DFT results

Compound; Space group; Case; Method; Remark; Formation enthalpy [eV]
SnIn2MgO6; R3; neutral Mg antisite on the Sn site (Mg_{Sn}), 40-atom cell, from the pure elements; DFT-LDA; doubtful: it includes the strain energy of another functional's geometry; 2.49